Computed values

Task: estimate the DFT-PBE result for TaNbN (P1) (remark: doubtful: it includes the strain energy of another functional's geometry).
Answer: mixing energy relative to Nb2N and Ta2N in the P-31m structure -6.077 meV/atom

Task: estimate the SCAN result for Ta5NbN3 (Cm) (remark: doubtful: it includes the strain energy of another functional's geometry).
Answer: mixing energy relative to Nb2N and Ta2N in the P-31m structure -2.306 meV/atom